formula; symmetry; case; functional; result
monoclinic ordered MoS0.25Se1.75; Pm; -; PBE+D3(BJ); volume 19.4 Å^3/atom
Hf2S2SeTe; -; sheet, -2.4% biaxial strain in its plane; DFT (PBE); "DOS within ~0.2 eV of EF 0.184 states/eV per atom; E_strain 12.98 meV/atom; average in-plane stress (tensile positive) -2.111 N/m"
cubic NaLaFeTaO6; F-43m; -; revTPSS; "DOS within ~0.2 eV of EF 0.380 states/eV per atom; near-EF spin polarization -100 %; largest single-site spin moment (m_max) 0.890 μB"
tetragonal yttrium niobate; I-4m2; biaxially strained by +1.2% in the (100) plane; DFT (PBEsol); "E_strain 3.537 meV/atom; average in-plane stress (σxx + σyy)/2 (tensile > 0) 3.417 GPa"